Calculated properties

When an O atom (neighbours Ga at 1.90 Å (which has 4 O), Ga at 1.96 Å (3 O), Ga at 1.99 Å (4 O); 2.03 Å from the defect) at an O vacancy (charge 0; the missing O was bonded to 2 Ga and 1 Zn; nearest metals Ga at 1.7 Å, Ga at 1.8 Å, Zn at 1.9 Å, Zn at 2.9 Å and Zn at 3.6 Å) in amorphous InGaZnO4 with a low mass density of 5.24 g cm⁻³ is calculated with LAK on r2SCAN geometries (remark: such values missed their lab check; a learned potential made the glass; the sign means little, as η is near 1), the C_Q(¹⁷O) is -5.72 MHz and the asymmetry η_Q of the quadrupole coupling tensor is 0.87.